* KLiBe<sub>2</sub>As<sub>2</sub> (space group P-3m1, trigonal): mBEEF electron effective mass 0.56 electron masses
* Al<sub>2</sub>Ga<sub>2</sub>TiO<sub>8</sub> (space group C2/m, monoclinic): r²SCAN (remark: doubtful) electron effective mass 2.14 electron masses